r²SCAN+rVV10 gives a bilayer of GaSe-type In2SeTe (Te-In-In-Se from the bottom) on GaSe-type In2SeTe (Se-In-In-Te from the bottom) with its upper layer shifted 5/12 of the cell's long diagonal from AbbA AccA stacking (sites lettered from the bottom, anions in capitals, AbbA BaaB is at 1/3) (remark: not checked against measurements) an energy vs. the AbbA BaaB stacking of 11.40 meV per unit cell and a spacing of the atomic planes bounding the van der Waals gap of 3.512 Å.
DFT-LDA predicts that a bilayer of GaSe-type Ga2SeTe (Se-Ga-Ga-Te from the bottom) on GaSe-type Ga2SeTe (Te-Ga-Ga-Se from the bottom) in AbbA AccA stacking (sites lettered from the bottom, anions in capitals) (remark: not checked against measurements) has an energy vs. the AbbA BaaB stacking of 66.90 meV per unit cell and a spacing of the atomic planes bounding the van der Waals gap of 3.844 Å.